Computed values

LaYBr3Cl3 in P-6 (+0.75% biaxial strain in the (0001) plane) was studied in PBE (remark: doubtful), where its directionally averaged hole effective mass (harmonic mean) equals 1.028 m0.